{"compound": "a single Al adatom on two layers of pseudomorphic Al on Ru(0001)", "method": "transition-state theory on r2SCAN+rVV10", "remark": "not checked against measurements; the adatom is metastable, as it's lower once it enters or rearranges the surface; the added element's arrangement is assumed", "single-path hopping rate in the most favourable direction at 25 °C [s⁻¹]": 8.5e+10, "single-path hopping rate in the most favourable direction at 100 °C [s⁻¹]": 1.8e+11}
{"compound": "a single Mo adatom on Cu(100) with Ir in a quarter of its top layer", "method": "transition-state theory on RPBE with r2SCAN+rVV10's prefactor", "remark": "not checked against measurements; the adatom is metastable, as it's lower once it enters or rearranges the surface; functionals disagree on its spin; the added element's arrangement is assumed", "single-path hopping rate in the most favourable direction at 25 °C [s⁻¹]": 0.00051, "single-path hopping rate in the most favourable direction at 100 °C [s⁻¹]": 0.99, "single-path hopping rate in the most favourable direction at 250 °C [s⁻¹]": 5500, "single-path hopping rate in the most favourable direction at 400 °C [s⁻¹]": 660000}
{"compound": "single silicon atom on the (110) face of molybdenum", "method": "transition-state theory on RPBE with r2SCAN+rVV10's prefactor", "remark": "the same calculation in r2SCAN+rVV10 missed its lab check on barriers", "single-path hopping rate in the most favourable direction at 25 °C [s⁻¹]": 8.1, "single-path hopping rate in the most favourable direction at 100 °C [s⁻¹]": 1900, "single-path hopping rate in the most favourable direction at 250 °C [s⁻¹]": 940000, "single-path hopping rate in the most favourable direction at 400 °C [s⁻¹]": 2.9e+07}
{"compound": "single W adatom on W(110) at +3% biaxial strain", "method": "transition-state theory on RPBE with r2SCAN+rVV10's prefactor", "remark": "not checked against measurements", "single-path hopping rate in the most favourable direction at 25 °C [s⁻¹]": 7.8e-05, "single-path hopping rate in the most favourable direction at 100 °C [s⁻¹]": 0.15, "single-path hopping rate in the most favourable direction at 250 °C [s⁻¹]": 800, "single-path hopping rate in the most favourable direction at 400 °C [s⁻¹]": 94000}
{"compound": "isolated Ru(ads) on biaxially strained Ir(111) (ε = −3%, compressive)", "method": "transition-state theory on r2SCAN+rVV10", "remark": "not checked against measurements; only a scale, as the barrier is under 3 kT", "single-path hopping rate in the most favourable direction at 400 °C [s⁻¹]": 9.8e+10}
{"compound": "single Cu adatom on Ta(110) with Ga in a quarter of its top layer", "method": "transition-state theory on PBEsol with r2SCAN+rVV10's prefactor", "remark": "not checked against measurements; the added element's arrangement is assumed", "single-path hopping rate in the most favourable direction at 25 °C [s⁻¹]": 6400, "single-path hopping rate in the most favourable direction at 100 °C [s⁻¹]": 360000, "single-path hopping rate in the most favourable direction at 250 °C [s⁻¹]": 3.6e+07, "single-path hopping rate in the most favourable direction at 400 °C [s⁻¹]": 4.7e+08}
{"compound": "a single Mo adatom on Co(0001) with Zn in a quarter of its top layer", "method": "transition-state theory on RPBE", "remark": "not checked against measurements; the added element's arrangement is assumed", "single-path hopping rate in the most favourable direction at 25 °C [s⁻¹]": 1.5e-06, "single-path hopping rate in the most favourable direction at 100 °C [s⁻¹]": 0.0092, "single-path hopping rate in the most favourable direction at 250 °C [s⁻¹]": 200, "single-path hopping rate in the most favourable direction at 400 °C [s⁻¹]": 50000}